DFT results

RPBE on r2SCAN geometries predicts that the point defect K_{Ta} in hexagonal tantalum silicide TaSi₂ (P6₂22) (element-rich limits at μi = μi(pure element) or where a vacancy formation energy reaches zero, other compounds neglected) (remark: not checked against measurements) has a dissolution energy of K from bulk K (Ta-rich) of 6.83 eV and a dissolution energy of K from bulk K (Si-rich) of 5.49 eV. r2SCAN predicts that Ir on N's site in TaN (P-62m) (remark: not checked against measurements; may not be converged with the cell's size) has an Ir impurity formation energy, referenced to bulk Ir and N₂ of 8.23 eV. PBEsol on r2SCAN geometries predicts that Re on Os's site in OsAl (Pm-3m) (rich limits set by the pure elements or spontaneous vacancies, ignoring other compounds) (remark: not checked against measurements) has a dissolution energy of Re from bulk Re (Os-rich) of 0.70 eV and a dissolution energy of Re from bulk Re (Al-rich) of 0.00 eV. r2SCAN predicts that the point defect Re_{Ni} in cubic nickel silicide Ni₃Si (Pm-3m) (remark: not checked against measurements) has a defect formation energy of dissolved Re, chemical potentials fixed by bulk Re and bulk Ni of 1.62 eV. optB86b-vdW on r2SCAN geometries gives Nb on Si's site in IrSi (Pnma) (remark: not checked against measurements) a defect formation energy of dissolved Nb, chemical potentials fixed by bulk Nb and bulk Si of 1.33 eV. PBEsol on r2SCAN geometries gives Sc on Al's site in Ru2Al3 (I4/mmm) (the lowest of the inequivalent sites, rich limits set by the pure elements or spontaneous vacancies, ignoring other compounds) (remark: not checked against measurements) a dissolution energy of Sc from bulk Sc (Ru-rich) of -1.08 eV and a dissolution energy of Sc from bulk Sc (Al-rich) of 0.04 eV. r2SCAN+rVV10 on r2SCAN geometries predicts that an extra Ni atom in borophosphosilicate glass with three B and two P to 14 Si (charge -1, Fermi level at mid-gap, mean over cells' lowest sites) (remark: not checked against measurements; the glass is a bond-switching model) has a dissolution energy relative to bulk Ni of 3.56 eV and a solution energy relative to an isolated Ni atom of -1.28 eV. PBEsol on rescaled r2SCAN geometries gives S bound to the Al vacancy in cubic RhAl intermetallic (Pm-3m) (S adjacent to 8 Rh and 5 Al, including the cost of creating the Al vacancy, relative to gas-phase S₂ and pure aluminum) (remark: not checked against measurements) an energy of solution ΔE_sol (ZPE not included) of 2.87 eV and an E_sol incl. r2SCAN ZPE of 2.89 eV.